Formula  Symmetry  Case  Functional  Remark  Result
tetragonal RuCu3Zn4  P4/mmm, no. 123  neutral ruthenium on the copper site (site 3 of 3), 32-site supercell  HSE06  -  density of states within about 0.4 eV of the Fermi level 0.278 states/eV per atom
cubic LaPo  Fm-3m, no. 225  -  r²SCAN-L  -  volume 36.5 Å³/atom
monoclinic Sc2Ni6Si  C2/m, no. 12  (100) slab, film thickness 8.3 Å  SevenNet-l3i5 (machine-learned potential)  -  surface energy 1.56 J/m2
trigonal ZrTi4NbN6  P3m1, no. 156  neutral vacant nitrogen site (site 4 of 6), 48-site supercell  r2SCAN  doubtful: the cells may differ in a second way, such as a distortion that only some of them made, so their differences needn't come from the stated change  largest shift of a host atom 0.128 Å